First-principles data

ordered Ge0.5Si0.5C [No. 160] (uniaxial strain ε = +0.5% along [0001]) was studied in SOGGA11, where its volume equals 11.5 Å³/atom. Within LDA, ordered Sn0.5Ge0.5Se2 [No. 12] is found to have a lowest optical phonon at the zone centre (negative if imaginary) of 58.37 cm⁻¹.